Crystal & System & Functional & Remark & Hf 4f7/2 chemical shift referenced to the substrate's own Hf 4f7/2 line [eV] \\
\hline
hydroxylated monoclinic HfO2(-111), with 2.3 terminal OH and 2.3 bridging OH per nm² & surface Hf atom (bonded to 6 O, and to N of the adsorbate; 1.5 Å below the adsorbate-free surface's top heavy atom) beside the adsorbed product of the step O-H* + O-Hf(NMe2)3* → (O)2Hf(NMe2)2* + HNMe2 (earlier: Hf(NMe2)4 binds at O-H and loses NMe2 as HNMe2), coverage 0.76 per nm² & HSE06 ΔSCF on r2SCAN+rVV10 geometries & its lab check passed, but had no case like this; the product may have lower forms; less sure for a transition metal in a compound & -0.06 \\